Calculated properties

α-Ca<sub>2</sub>P<sub>2</sub>O<sub>7</sub> by DFT (r2SCAN) (remark: elastically unstable) -> 11 component of the elastic stiffness tensor in Voigt notation 120 GPa, 12 component of the elastic stiffness tensor in Voigt notation 44.8 GPa, 13 component of the elastic stiffness tensor in Voigt notation 32.1 GPa, 22 component of the elastic stiffness tensor in Voigt notation 129 GPa, 23 component of the elastic stiffness tensor in Voigt notation 59.1 GPa, 33 component of the elastic stiffness tensor in Voigt notation 125 GPa
NiCo<sub>2</sub>Te<sub>6</sub> in P-31m, #162 by r2SCAN+rVV10 -> 11 component of the elastic stiffness tensor in Voigt notation 128 GPa, 12 component of the elastic stiffness tensor in Voigt notation 57.1 GPa, 13 component of the elastic stiffness tensor in Voigt notation 31.0 GPa, 33 component of the elastic stiffness tensor in Voigt notation 48.0 GPa, 44 component of the elastic stiffness tensor in Voigt notation 17.0 GPa, 15 component of the elastic stiffness tensor in Voigt notation 9.4 GPa
MgTiRhAl in F-43m by DFT (r2SCAN) -> 11 component of the elastic stiffness tensor in Voigt notation 186 GPa, 12 component of the elastic stiffness tensor in Voigt notation 118 GPa, 44 component of the elastic stiffness tensor in Voigt notation 105 GPa
Sc<sub>5</sub>SbTe<sub>5</sub> in C2/m, #12 by r2SCAN+rVV10 -> electron occupation of the 5s subshell per tellurium atom 1.7, occupied Te 5s band center relative to the Fermi level -12.17 eV, electron occupation of the 5p subshell per tellurium atom 4.7, occupied Te 5p band center relative to the Fermi level -3.78 eV